Calculated properties

HSE06-D3(BJ) on r²SCAN+rVV10 geometries predicts that a bilayer heterojunction with a PtSe$_2$ top layer and a polar CuBiP$_2$S$_6$ bottom layer (PtSe$_2$ on the polar layer's Cu-free face, √3×√3 on 1×1 cells twisted by 30°, polar layer strained to fit with its dipole pointing away from the interface) (remark: not checked against measurements) has an electrostatic potential step ΔV (upper minus lower vacuum) of -0.333 V.